According to r2SCAN+U, NiV2(PO4)3 (P-1) has an electron density-of-states effective mass of 6.2 m0, a Nc at 300 K of 3.9e+20 per cm³, a splitting between the lowest CB and the next like-spin CB of 0.00 eV, a separation between Ec↑ and Ec↓ of 1.05 eV, a mh of 6.2 m0 and a valence band DOS mass of 4.3 m0.
At the r2SCAN+rVV10 level, orthorhombic potassium sodium silver chloride KNa2AgCl4 (Cmcm) shows an electron density-of-states effective mass of 0.48 m0, a Nc at 300 K of 8.3e+18 per cm³, a ΔE to next CB of 0.53 eV, a mh of 3.3 m0, a valence band DOS mass of 6.6 m0 and a VB effective density of states at 300 K of 4.2e+20 per cm³.